DFT results

Pt2Rh3Nb4 (space group C2/m) | r2SCAN | density of states at the Fermi level with spin-orbit coupling 0.82 per eV per atom | binding energy per atom relative to free atoms (SOC included) 6.27 eV atom⁻¹
RbK3Tl4Br8 (space group R-3m) | HSE06 | theoretical band gap including spin-orbit coupling 3.82 eV
C10H15Br2N3Zn (space group P-1) | HSE06 | theoretical E_gap 3.6 eV
CoLa2Si (space group R3m) | r2SCAN+rVV10 | net magnetization 0.0 Bohr magnetons per atom
Sn2Ir2La (space group I4/mmm) | r2SCAN | average La Bader charge 1.66 e | average Ir Bader charge -1.32 e | average Sn Bader charge 0.49 e
Pd3IrCa2As4 (space group P-4m2) | r2SCAN | dip position in the reflection spectrum 440 nm | minimum reflectance of the dip 32 %
PtRhFeW (space group I-4m2) | r2SCAN | net magnetization 0.6 Bohr magnetons per atom
CaC2O4 (space group C2/m) | r2SCAN | electron effective mass along [010] 3.1 m0 | me* at 15° from c 5.0 m0 | me* at 15° from the (100) plane normal 10 m0
cesium monosilicide (space group P-43n) | r2SCAN | single-crystal elastic constant C11 23.4 GPa | single-crystal elastic constant C12 8.4 GPa | single-crystal elastic constant C44 4.8 GPa
Cd3Gd (space group P6_3/mmc) | r2SCAN (remark: metallic, and in good metals electrons carry most of the heat) | Pugh's ductility index (B/G) 3.49 | speed of sound (longitudinal) 3.12 km/s | transverse acoustic velocity 1.42 km/s | mean sound velocity vm 1.60 km/s | Debye temperature TD 166 K | minimum lattice thermal conductivity 0.40 W m-1 K-1
MnLiCs2O4 (space group Cmc2_1) | r2SCAN+U | average Cs Bader charge 0.86 e | average Li Bader charge 0.89 e | average Mn Bader charge 1.94 e | average O Bader charge -1.14 e
Sc3La2Ge4 (space group P2_1/c) | r2SCAN | ρ × λ (worst axis) 49.7 ×10⁻¹⁶ Ω m²